Calculated properties

PET-OMAD-S (machine-learned potential) predicts that a neutral vacancy on the La sublattice (next to 5 Ge and 2 Pd) in La₃PdGe₃ (space group Imm2) (35-atom cell, from the pure elements) has a formation enthalpy of 2.70 eV. MS-PBEl gives a neutral O vacancy (site 1 of 2) in HCrO2 (space group Cc) (32-atom cell, from the pure elements) (remark: doubtful: it includes the strain energy of another functional's geometry) a formation enthalpy of 3.87 eV. PET-OMAD-S (machine-learned potential) predicts that neutral H in an interstitial position in MgCd₂Se₂Te (space group P3m1) (24-atom cell, from the pure elements) has a formation enthalpy of 1.23 eV. r²SCAN+D4 gives a neutral Sb vacancy (site 5 of 5) in In7AlAs3Sb5 (space group P3m1) (48-atom cell, from the pure elements) (remark: doubtful) a formation enthalpy of 2.31 eV.